Simulation summary

Calculations on B2 NiAl (Pm-3m) with r2SCAN (VASP) (remark: not checked against measurements) yield a ρ₀ × λ, isotropic constant electron mean free path of 7.28 ×10⁻¹⁶ Ω m². Calculations on Nb2Se (C2/m, no. 12) (r2SCAN-relaxed structure, b < c < a) with HSE06 yield a ρ×λ figure of merit (constant mean free path, from the isotropic average of the conductivity tensor) of 26.0 ×10⁻¹⁶ Ω m². With LAK, we obtain for auricupride (Cu3Au) (remark: not checked against measurements) a ρ₀ × λ, isotropic constant electron mean free path of 8.94 ×10⁻¹⁶ Ω m². Calculations on C16 CuAl2 with TASK (remark: not checked against measurements) yield a ρλ along the a axis at constant λ of 9.04 ×10⁻¹⁶ Ω m², a (ρ₀λ)_c, constant mean free path of 7.36 ×10⁻¹⁶ Ω m² and a (ρ₀λ)_avg, average over transport directions, constant mean free path of 8.40 ×10⁻¹⁶ Ω m². Calculations on ScPtP (Pnma, no. 62) (r²SCAN geometry, b < a < c setting) with r2SCAN (remark: its Fermi surface is small, so slight doping could change this greatly) yield a ρλ along the a axis at constant λ of 182 ×10⁻¹⁶ Ω m², a ρ₀λ product along b (constant mean free path approximation) of 122 ×10⁻¹⁶ Ω m², a (ρ₀λ)_c, constant mean free path of 178 ×10⁻¹⁶ Ω m² and a ρ×λ figure of merit (constant mean free path, from the isotropic average of the conductivity tensor) of 155 ×10⁻¹⁶ Ω m². With r2SCAN + spin-orbit coupling, we obtain for Ag2ScAl (Fm-3m) (r2SCAN structure) a ρ₀ × λ, isotropic constant electron mean free path of 14.2 ×10⁻¹⁶ Ω m². With PBEsol, we obtain for LaNi2Si (R-3m, no. 166) (r²SCAN geometry) a ρλ along the a axis at constant λ of 8.70 ×10⁻¹⁶ Ω m², a (ρ₀λ)_c, constant mean free path of 22.9 ×10⁻¹⁶ Ω m² and a ρ×λ figure of merit (constant mean free path, from the isotropic average of the conductivity tensor) of 11.0 ×10⁻¹⁶ Ω m². With LAK, we obtain for Y4PdGa12 (Im-3m, no. 229) (r²SCAN geometry) a ρ₀ × λ, isotropic constant electron mean free path of 26.2 ×10⁻¹⁶ Ω m².